Calculations on an In atom (bonded to 6 O at 2.09 to 2.47 Å) in amorphous InGaZnO_x (In/Ga/Zn molar ratio 1/2/1) (defect-free, melt-quenched sample 3) with r2SCAN with semicore states (remark: such values missed their lab check, which had only other elements; a learned potential made the glass; the sign means little, as η is near 1) yield a ¹¹⁵In quadrupolar coupling constant C_Q of 137 MHz.
Calculations on an O atom (bonded to 2 Si at 1.56 to 1.75 Å with an angle of 161°; 2.3 Å from the defect's centre; 4.9 Å into the amorphous SiO2 from the interface) at interstitial H (charge -1; 5.3 Å into the amorphous SiO2 from the interface) in a stack of SiO2 on Si(001) under 1.5% biaxial tension with r2SCAN ΔSCF on HSE06 geometries (remark: atoms' shifts narrowly missed their lab check; one small model of the interface) yield an O 1s XPS peak shift toward higher binding energy from the average position inside the amorphous SiO2 before the defect is introduced of -2.63 eV.
Calculations on a substitutional O atom (O_{Ge}) in diamond-cubic Ge with r2SCAN with HSE06 band edges (remark: a charge may not be stable; a further charge may be stable; this method missed its lab check) yield a lowest stable charge state of -2 e.
With ωB97X-D3(BJ), we obtain for gaseous TeEtF (name: ethylfluorotellurium) a vibrational zero-point energy of 1.840 eV.
Calculations on the dissociation step NO(a) → N(a) + O(a) on CsCl-type RuSi(110) terminated by both Ru and Si with harmonic transition-state theory on RPBE//rev-vdW-DF2 yield a base-10 logarithm of the forward reaction rate constant in s⁻¹ at 200 °C of 0.8, a base-10 logarithm of the forward reaction rate constant in s⁻¹ at 300 °C of 2.7, a base-10 logarithm of the forward reaction rate constant in s⁻¹ at 400 °C of 4.1 and a log10 of the reverse reaction rate per site in s⁻¹ at unit coverages and 300 °C of -5.1.
With RPBE//rev-vdW-DF2, we obtain for B–N bond scission of BN* to B* + N* over the Al/Co termination of CoAl(110) an activation energy from the adsorbed reactant of 1.57 eV.
With r2SCAN+rVV10, we obtain for a surface Mo atom (bonded to 2 O and 10 Mo, and to Cl of the adsorbate; 1.1 Å below the adsorbate-free surface's top heavy atom; one of 2 alike) beside the adsorbed product of the step HfCl4 → HfCl3* + Cl* on Mo(110) with one threefold-site O atom per two top-layer Mo atoms (2×1 periodicity) (surface concentration Γ = 0.89 nm⁻²) (remark: the product may have lower forms) a minimum bond distance r_min(Mo–O) of 2.03 Å, a longest Mo–O bond of 2.08 Å, a minimum bond distance r_min(Mo–Mo) of 2.60 Å, a longest Mo–Mo bond of 3.20 Å and a surface–adsorbate Mo–Cl bond length of 2.86 Å.
Calculations on an O atom (bonded to 1 In and 2 Ga; 2.65 Å from the defect) at an O vacancy (charge +2; the missing O was bonded to 2 In and 2 Ga; nearest metals Ga at 2.0 Å, Ga at 2.3 Å, In at 2.5 Å, In at 2.5 Å and Ga at 3.0 Å) in amorphous InGaZnO4 quenched at 3 K/ps with r2SCAN (remark: such values missed their lab check; a learned potential made the glass) yield a C_Q(¹⁷O) of 6.16 MHz and an electric-field-gradient (EFG) asymmetry η of 0.23.
With ωB97X-D3(BJ), we obtain for gaseous SiH3(Me-amd) (name: (N,N'-dimethylacetamidinato)silane) a shortest Si–H bond length (central atom to ligand) of 1.481 Å, a largest Si–H separation between centre and ligand of 1.495 Å, a shortest Si–N bond length (central atom to ligand) of 1.760 Å, a largest Si–N separation between centre and ligand of 2.598 Å, a θ_min(H–Si–H) of 107 deg and a widest H–Si–H angle of 111 deg.
Calculations on HCO* dissociation to CO* + H* over the hexagonal MoSi2(10-11) surface with Si termination with optB88-vdW//rev-vdW-DF2 (remark: the same calculation in rev-vdW-DF2 missed its lab check; the saddle has no imaginary mode on a rigid slab; a much lower path may exist; the saddle is mainly another motion than the bond's breaking) yield an activation energy from the adsorbed reactant of 1.31 eV.
Calculations on an isolated system of one neutral chlorine atom and one neutral argon atom (argon projectile, chlorine target at rest, energies in the laboratory system, classical scattering by the repulsive branch of the lowest state identified) with scalar-relativistic r2SCAN (remark: not checked against measurements) yield a cross-section for nuclear stopping at an energy of 213 eV of 364 eV Å², a cross-section for nuclear stopping at an energy of 638 eV of 631 eV Å², a cross-section for nuclear stopping at an energy of 2127 eV of 911 eV Å² and a cross-section for nuclear stopping at an energy of 6381 eV of 1180 eV Å².
Calculations on Al-substituted anatase TiO2 with 4 Al on the Ti sublattice and 2 vacancies on the O sublattice per 12 f.u. (energetically most favorable arrangement found, stress-free (C2/c), referred to the ideal anatase cell with a ≤ b) with PBEsol (remark: the same calculation in PBEsol on the r2SCAN+rVV10 structure missed its lab check) yield an aa component of the electronic dielectric tensor of 4.77, an ε^∞_bb of 4.63 and an optical dielectric constant along the c axis of 4.95.
Calculations on Ru on In's site in zinc-blende InP (F-43m) (charge +1, no free-carrier scattering, 1e20 defects/cm³) with PBEsol (partly with r2SCAN force constants) + T-matrix and Boltzmann transport (remark: the same calculation in r2SCAN missed its lab check on dopants that give free carriers; from a small supercell, whose images affect the defect strongly) yield an average phonon-defect scattering rate at 0.5 THz due to the mass difference only of 0.00087 ns⁻¹, an average phonon-defect scattering rate at 1 THz due to the mass difference only of 0.021 ns⁻¹, an average phonon-defect scattering rate at 1.5 THz due to the mass difference only of 0.28 ns⁻¹, an average phonon-defect scattering rate at 2 THz due to the mass difference only of 1.8 ns⁻¹ and an average phonon-defect scattering rate at 3 THz due to the mass difference only of 0.33 ns⁻¹.
Calculations on As at the O position (As_{O}) in monoclinic HfO2 (3-fold O site, q = -1, relaxed with As off-center) with HSE06 yield a distance r(As–O) to the 2nd nearest of the O atoms adjacent to As or to its site before relaxation of 2.93 Å and a k_stretch(As–O) for the 2nd nearest O neighbouring As or its starting site of 2.9 eV/Å².
Calculations on the reaction LuCl3⁺(g) → LuCl2⁺(g) + Cl(g) with ωB97M-V//ωB97X-D3(BJ) (remark: not checked against measurements) yield a ΔE of dissociation at 0 K of 1.41 eV.
Calculations on the Si self-interstitial (Si_{i}) in α-quartz SiO2 (P3_221, #154) (charge +2, C1 symmetry, atom: the defect's Si, with 2 O as neighbours) with r2SCAN (remark: further local modes may be missing) yield a highest local vibrational mode (LVM) frequency with only this atom allowed to move of 572 cm⁻¹, a single-atom vibrational frequency along the axis of intermediate stiffness with all other atoms frozen of 328 cm⁻¹ and a lowest principal Einstein frequency of the atom with the rest of the lattice held fixed of 166 cm⁻¹.
With r2SCAN on HSE06 geometries, we obtain for Ni in an interstitial position (Ni_{i}) in α-GaN (charge +1, spin 1/2, about Cs symmetry, nucleus: Ga with 4 N at 1.90 to 2.04 Å and 1 Ni at 2.38 Å, 2.38 Å from the atom with the most spin) (remark: the isotropic part lacks core polarization; in a test radical the isotropic part was over 25% off the all-electron value) an A_iso(⁶⁹Ga) of -15.7 MHz and a ⁶⁹Ga anisotropic hyperfine parameter b (A∥ = a + 2b) of 3.85 MHz.
Calculations on the reaction BN* → B* + N* on Al/Sc-terminated Al3Sc(111) with rev-vdW-DF2 (remark: this method missed its lab check; the surface itself rearranges) yield an activation energy from the adsorbed reactant of 1.21 eV.
With r2SCAN, we obtain for an ordered substitutional alloy with Zn occupying 1/8 of the Ga sites in GaAs (F-43m, #216) (neutral Ga7ZnAs8 supercell, space group F-43m, (111)[11-2] shear, all other stress components relaxed) a true shear stress at a shear strain of 1.4% of 0.40 GPa, a true shear stress at a shear strain of 3.5% of 0.99 GPa, a true shear stress at a shear strain of 7% of 1.92 GPa, a true shear stress at a shear strain of 10.5% of 2.80 GPa, a true shear stress at a shear strain of 14% of 3.59 GPa and a true shear stress at a shear strain of 17.5% of 4.26 GPa.
Calculations on the reaction [Ru(C6H5O2)(H2O)4]²⁺ ⇌ [Ru(C6H4O2)(H2O)4]⁺ + H⁺ in aqueous solution (ligand, in any protonation state: catecholate) with r2SCAN-D4/SMD//B3LYP-D4 with 12 explicit outer waters (remark: the same calculation in ωB97M-V/SMD missed its lab check; the method's mean absolute error on like measurements is 2.6 log units) yield an ionisation constant pKa at 25 °C of -0.9.
With r2SCAN+rVV10, we obtain for calcium-doped wurtzite ZnO (25% of cation sites) ((0001) thin film under 0% biaxial strain, one quasirandom Zn36Ca12O48 supercell) an effective coordination number of zinc of 4.0, a d_mean(Zn), bond length of 1.978 Å, an effective coordination number of calcium of 4.1, a d_mean(Ca), bond length of 2.221 Å, an effective coordination number of oxygen of 3.7 and a d_mean(O), bond length of 2.011 Å.
Calculations on an In atom (bonded to 4 O; to 5 O without the defect; 2.49 Å from the defect) at an O vacancy holding one H (charge +1; as H on metal; the missing O was bonded to 1 In, 1 Ga and 1 Zn; nearest metals Ga at 1.8 Å, Zn at 2.0 Å, In at 2.5 Å, Zn at 3.3 Å and In at 3.8 Å) in amorphous InGaZnO_x (In/Ga/Zn molar ratio 5/1/6) with LAK on r2SCAN geometries (remark: such values missed their lab check, which had only other elements; a learned potential made the glass; the sign means little, as η is near 1) yield a ¹¹⁵In quadrupolar coupling constant C_Q of -251 MHz.
With r2SCAN with semicore states, we obtain for a Zn atom (bonded to 4 O at 1.95 to 2.07 Å) in amorphous InGaZnO_x (In/Ga/Zn molar ratio 1/3/6) (defect-free, melt-quenched sample 3) (remark: such values missed their lab check; a learned potential made the glass) a nuclear quadrupole coupling constant C_Q of ⁶⁷Zn of 28.6 MHz.
Calculations on regular Ga-O bond near the a-HfO2/a-InGa3Zn2O8 interface (2.2 Å into the amorphous InGa3Zn2O8 from interface 1, total charge 0, reaction: Ga-O + NH3 → Ga-NH2 + H-O) with r2SCAN + transition-state theory with a kT/h prefactor (remark: one path at one site in one model; more than one step, with one saddle converged; not checked against measurements) yield a log10 of the zero-point-energy-corrected forward reaction frequency in Hz (s⁻¹) at 125 °C of -0.1 and a log10 of the zero-point-energy-corrected forward reaction frequency in Hz (s⁻¹) at 400 °C of 5.5.